HSE06 run on Zr2Pd2Au (Cmcm), (001) surface, 7.3 Å film finished: theoretical energy band gap = 0.00 eV
r2SCAN run on YCu3Ga2 (P6_3/mmc) finished: near-Fermi-level density of states (DOS, window half-width ≈ 0.4 eV) = 0.401 states/eV per atom
PBEsol run on GaSi2GeC3N (Pm) finished: mean high-frequency relative permittivity = 7.036, direction-averaged n(0) = 2.653
GAM run on Ta3NbP4 (Pmm2), neutral P vacancy (site 3 of 4), 32-atom cell, from the pure elements (remark: doubtful: it includes the strain energy of another functional's geometry) finished: E_f = 4.28 eV
AM05 run on CdO (cadmium oxide) (Pmmn), V_Cd× center (site 1 of 2), supercell size: 24 atoms finished: net μ_spin per cell = 2 Bohr magnetons, maximum local spin moment = 0.411 Bohr magnetons
PBEsol run on GaAl4InP3Sb3 (Pm) finished: formation energy per atom = -0.25 eV/atom
r2SCAN+D3(BJ) run on Sc3AsTe3 (P2_1/m), V_As× center, supercell size: 28 atoms finished: near-Fermi-level density of states (DOS, window half-width ≈ 0.4 eV) = 0.257 states/eV per atom
GW (G₀W₀@PBEsol) run on ScAl2B3N6 (P31m) finished: theoretical energy band gap = 4.90 eV
rev-vdW-DF2 run on SrInN, (100)-oriented film, film thickness ~10 Å, plane indexed on the ordered lattice, Tl replacing the outermost In atoms finished: theoretical energy band gap = 0.00 eV
r2SCAN+rVV10 run on W2Mo8Cr (C2/m) finished: volume per atom = 15.2 A^3/atom
HSE06 run on LiPoO2Br(010) surface (P2_1/m), film thickness 8.2 Å finished: theoretical energy band gap = 3.86 eV
r2SCAN+D4 run on NaCaClBr2 (Cmcm), V_Br× center, supercell size: 30 atoms finished: theoretical largest gap near EF = 3.500 eV, theoretical occupied-unoccupied gap = 0.700 eV
HSE06 run on ZnBF5 (C2/c), Ga_Zn center, 1/4 substitution finished: energy of substitution = 1.85 eV
PBEsol run on CdPtGe (Pnma) finished: near-Fermi-level density of states (DOS, window half-width ≈ 0.4 eV) = 0.329 states/eV per atom
r2SCAN run on TaNi2Au (Fmmm) finished: lattice parameter a = 5.573 angstrom, lattice constant b = 5.584 angstrom, lattice constant c = 7.054 angstrom, theoretical density = 14.99 g/cm3, mean NN distance = 2.646 angstrom, avg. distance from Ni to its 12 NNs = 2.694 angstrom
HSE06 run on Li2Bi2SeS (Pm) finished: theoretical energy band gap = 0.00 eV
r2SCAN run on HfTa2Nb2C5 (R-3m), W_Ta center, 1/8 substitution finished: near-Fermi-level density of states (DOS, window half-width ≈ 0.4 eV) = 0.276 states/eV per atom
r2SCAN+D3(BJ)-ATM run on double perovskite Sr2InNbO6 (P2_1/c), Zr_Nb center, 1/4 substitution finished: net μ_spin per cell = 0.975 Bohr magnetons, maximum local spin moment = 0.099 Bohr magnetons
PBEsol run on Mn2CuAs2O8(001) surface (P-1), film thickness 12.3 Å finished: net spin moment = 0.69 μB/atom
r2SCAN+SOC run on Ba2CuZn3Sn4 (C222), Bi substituting for Sn (site 1 of 3), 1 in 12 finished: energy of substitution = 0.12 eV
HSE06 run on Ba8Ca(100) surface (I4/mmm), film thickness 6.4 Å (remark: doubtful: it includes the strain energy of another functional's geometry) finished: specific surface energy = 0.36 J/m²
HSE06 run on Pd25Ge9 (P-3), Au_Pd center (next to 3 Ge and 9 Pd), 1/25 substitution (remark: doubtful: it includes the strain energy of another functional's geometry) finished: energy of substitution = 0.78 eV
HSE12 run on CdZn2S2Se (R3m), neutral Se vacancy, 24-atom cell (remark: doubtful: the k-mesh, or the interpolation on it, may be too coarse) finished: theoretical largest gap near EF = 2.469 eV, theoretical occupied-unoccupied gap = 2.469 eV
AM05 run on MnAgCuAl (F-43m) (remark: doubtful) finished: near-Fermi-level density of states (DOS, window half-width ≈ 0.4 eV) = 0.347 states/eV per atom, spin polarization near the Fermi level = -22.06 %
MACE-MPA-0 (machine-learned potential) run on BaPdZn2 (R3m), Hg_Zn center (site 2 of 2), 1/16 substitution finished: energy of substitution = 0.03 eV
r2SCAN run on W2TiVO8 (Pmm2) finished: lattice parameter a = 3.922 angstrom, lattice constant b = 6.082 angstrom, lattice constant c = 9.026 angstrom
PBEsol run on GaAlB2As4 (Amm2), Si substituting for Al, 1 in 4 finished: theoretical largest gap near EF = 0.523 eV, theoretical occupied-unoccupied gap = 0.000 eV
PBEsol run on AgInHfS3 (Cmcm) finished: vt (polycrystal) = 2.023 km/s, θD^el = 238.8 K
r2SCAN run on ZnTe (zinc telluride) (F-43m), Ti_Zn center, 1/16 substitution finished: lattice parameter a = 6.138 angstrom, average distance from the impurity site to the 4 nearest atoms = 2.761 angstrom, relative change in volume per atom = 1.178 %
HSE06 run on Pd4AuSn(110) surface (C2/m), film thickness 10.7 Å finished: theoretical energy band gap = 0.00 eV
PBEsol run on Cr8Ru5(10-11) surface (R-3m), film thickness 3.9 Å finished: specific surface energy = 3.24 J/m²
PBEsol run on YIr2GaSi (P4/nmm) finished: B0 = 179 GPa